DFT results

HSE06 run on InGa4AlN3As3 (P3) (remark: doubtful: it includes the strain energy of another functional's geometry) finished: energy of mixing from Ga5AlN3As3 and In5AlN3As3 in the P31m structure = -77.98 meV/atom